Computed values

Within HSE, monoclinic InTe$_2$ in #12 is found to have a near-Fermi-level density of states (DOS, window half-width ≈ 0.2 eV) of 0.234 states/eV per atom.
Within HSE, hexagonal HfN in #189 (+3% biaxial strain in the (0001) plane) (remark: doubtful: the average over energy may be far from the value at the Fermi level itself, and can even change the other way) is found to have a near-Fermi-level density of states (DOS, window half-width ≈ 0.2 eV) of 0.474 states/eV per atom.
monoclinic Zr$_4$AsSe$_5$ in #12 was studied in GGA-PBEsol, where its near-Fermi-level density of states (DOS, window half-width ≈ 0.2 eV) equals 0.399 states/eV per atom, its G$_{Hill}$ equals 41.45 GPa, its Hill Young's modulus E$_H$ equals 102.8 GPa, its Poisson's ratio (Hill) equals 0.240, its polycrystalline longitudinal elastic wave velocity v$_l$ equals 4.464 km/s and its transverse wave speed c$_T$ in a polycrystalline solid equals 2.610 km/s.
rhombohedral MoAlO$_2$ in #166 (at 4 GPa) was studied in rSCAN, where its near-Fermi-level density of states (DOS, window half-width ≈ 0.2 eV) equals 0.252 states/eV per atom and its mean magnitude of the group velocity on the Fermi surface equals 6.759 10⁵ m/s.
Within DFT-LDA, tetragonal InGaSb$_2$ in #123 (+3% uniaxial strain along [110]) is found to have a near-Fermi-level density of states (DOS, window half-width ≈ 0.2 eV) of 0.607 states/eV per atom and a mean magnitude of the group velocity on the Fermi surface of 8.396 10⁵ m/s.
monoclinic HfVSeTe$_3$ in #6 (on the lattice of HfNbSeTe3) was studied in r²SCAN+rVV10, where its near-Fermi-level density of states (DOS, window half-width ≈ 0.2 eV) equals 0.363 states/eV per atom, its degree of spin polarisation around E$_F$ equals 49.62 %, its G$_{Hill}$ equals 16.12 GPa, its Hill Young's modulus E$_H$ equals 40.27 GPa, its maximum atom-resolved spin moment equals 1.779 μ_B and its Poisson's ratio (Hill) equals 0.249.
Within r²SCAN, Pd7Cd in Fm-3m (-1.2% biaxial strain in the (110) plane) is found to have a near-Fermi-level density of states (DOS, window half-width ≈ 0.2 eV) of 1.327 states/eV per atom, an E$_{strained}$ − E$_{unstrained}$ of 3.200 meV atom⁻¹ and a mean in-plane stress σ$_∥$ (positive = tensile) of -2.812 GPa.
Within HISS, tetragonal TiNi$_2$Zn$_3$ in #123 is found to have a near-Fermi-level density of states (DOS, window half-width ≈ 0.2 eV) of 0.446 states/eV per atom.
CaLi in Pm-3m was studied in v2-sregTM, where its near-Fermi-level density of states (DOS, window half-width ≈ 0.2 eV) equals 0.919 states/eV per atom and its mean magnitude of the group velocity on the Fermi surface equals 5.562 10⁵ m/s.
orthorhombic PdSn$_4$ in #68 (+3% uniaxial strain along [100]) was studied in LAK, where its near-Fermi-level density of states (DOS, window half-width ≈ 0.2 eV) equals 0.358 states/eV per atom.
Within BEEF-vdW, hexagonal Sc$_2$TiO in #194 is found to have a near-Fermi-level density of states (DOS, window half-width ≈ 0.2 eV) of 0.915 states/eV per atom.
rhombohedral In$_4$AlPSb$_4$ in #160 was studied in r²SCAN, where its near-Fermi-level density of states (DOS, window half-width ≈ 0.2 eV) equals 0.030 states/eV per atom.
Within GGA-PBEsol, monoclinic SbTe$_2$ in #12 is found to have a near-Fermi-level density of states (DOS, window half-width ≈ 0.2 eV) of 0.428 states/eV per atom.
Within r²SCAN, tetragonal CaLaMn$_4$Ge$_4$ in #123 is found to have a near-Fermi-level density of states (DOS, window half-width ≈ 0.2 eV) of 0.395 states/eV per atom, a degree of spin polarisation around E$_F$ of -22.02 % and a maximum atom-resolved spin moment of 3.982 μ_B.
Within r²SCAN, rhombohedral CuGeF$_6$ in #148 (on the lattice of CuSiF6) is found to have a near-Fermi-level density of states (DOS, window half-width ≈ 0.2 eV) of 0.618 states/eV per atom, a degree of spin polarisation around E$_F$ of -100 % and a maximum atom-resolved spin moment of 0.810 μ_B.
Within r²SCAN, tetragonal CaFeNiSi$_2$ in #119 (-1% biaxial strain in the (001) plane) (remark: doubtful: the average over energy may be far from the value at the Fermi level itself, and can even change the other way) is found to have a near-Fermi-level density of states (DOS, window half-width ≈ 0.2 eV) of 0.369 states/eV per atom.
Within HSE, FePd4Ni4 in C2/m (-1% biaxial strain in the (100) plane) is found to have a near-Fermi-level density of states (DOS, window half-width ≈ 0.2 eV) of 0.323 states/eV per atom, a degree of spin polarisation around E$_F$ of -51.44 % and a maximum atom-resolved spin moment of 3.676 μ_B.
tetragonal MgIr$_2$Ga$_2$ in #127 (at 3 GPa) was studied in HSE12s, where its near-Fermi-level density of states (DOS, window half-width ≈ 0.2 eV) equals 0.199 states/eV per atom.
cubic VMo$_3$ in #225 (at 7.5 GPa) was studied in optB86b-vdW, where its near-Fermi-level density of states (DOS, window half-width ≈ 0.2 eV) equals 0.540 states/eV per atom and its mean magnitude of the group velocity on the Fermi surface equals 6.482 10⁵ m/s.
Nb2MoS4Se2 in P-6m2 was studied in HSE, where its near-Fermi-level density of states (DOS, window half-width ≈ 0.2 eV) equals 0.446 states/eV per atom.
Within r²SCAN-L, tetragonal Ti$_4$Mn$_3$Fe in #123 (+3% biaxial strain in the (100) plane, other dimensions held) is found to have a near-Fermi-level density of states (DOS, window half-width ≈ 0.2 eV) of 1.090 states/eV per atom.
Within r²SCAN-L, Ti2Co in I4/mmm (+2.4% uniaxial strain along [110]) is found to have a near-Fermi-level density of states (DOS, window half-width ≈ 0.2 eV) of 0.792 states/eV per atom, a mean magnitude of the group velocity on the Fermi surface of 3.296 10⁵ m/s, a degree of spin polarisation around E$_F$ of -1.88 % and a maximum atom-resolved spin moment of 0.836 μ_B.
Within GGA-PBEsol, monoclinic Ag$_4$Au$_4$Al in #8 (-1% biaxial strain in the (001) plane) is found to have a near-Fermi-level density of states (DOS, window half-width ≈ 0.2 eV) of 0.299 states/eV per atom, an E$_{strained}$ − E$_{unstrained}$ of 1.038 meV atom⁻¹ and a mean in-plane stress σ$_∥$ (positive = tensile) of -0.971 GPa.
Within r²SCAN+rVV10, β-Mo$_2$N is found to have a near-Fermi-level density of states (DOS, window half-width ≈ 0.2 eV) of 0.650 states/eV per atom.
Co4AgAl5 in P4/mmm was studied in rev-vdW-DF2, where its near-Fermi-level density of states (DOS, window half-width ≈ 0.2 eV) equals 0.517 states/eV per atom and its maximum atom-resolved spin moment equals 0.001 μ_B.
Within DFT-LDA, Zr2VN3 in Immm (+1% uniaxial strain along [100]) is found to have a near-Fermi-level density of states (DOS, window half-width ≈ 0.2 eV) of 0.583 states/eV per atom, a maximum atom-resolved spin moment of 0.001 μ_B and a degree of spin polarisation around E$_F$ of 29.94 %.
tetragonal Ir$_3$Al in #140 (at 5 GPa) was studied in DFT-LDA, where its near-Fermi-level density of states (DOS, window half-width ≈ 0.2 eV) equals 0.792 states/eV per atom.
orthorhombic Ta$_4$VPd in #38 (+2% uniaxial strain along [100]) was studied in SOGGA, where its near-Fermi-level density of states (DOS, window half-width ≈ 0.2 eV) equals 0.939 states/eV per atom, its E$_{strained}$ − E$_{unstrained}$ equals 3.015 meV atom⁻¹ and its uniaxial stress (tension positive) equals 2.962 GPa.
hexagonal HfNi$_7$ in #187 (+3.6% shear strain between [1-100] and [0001]) was studied in GGA-PBEsol, where its near-Fermi-level density of states (DOS, window half-width ≈ 0.2 eV) equals 1.538 states/eV per atom, its maximum atom-resolved spin moment equals 0.323 μ_B, its E$_{strained}$ − E$_{unstrained}$ equals 2.886 meV atom⁻¹ and its tangential stress equals 2.231 GPa.
Within r²SCAN, tetragonal Ta$_4$VC$_4$ in #87 is found to have a near-Fermi-level density of states (DOS, window half-width ≈ 0.2 eV) of 0.378 states/eV per atom.
Within optPBE-vdW, ZrCo3Ge4 in Pm is found to have a near-Fermi-level density of states (DOS, window half-width ≈ 0.2 eV) of 0.637 states/eV per atom.
orthorhombic TiNi$_6$Al in #25 was studied in vdW-DF-C09, where its near-Fermi-level density of states (DOS, window half-width ≈ 0.2 eV) equals 0.858 states/eV per atom.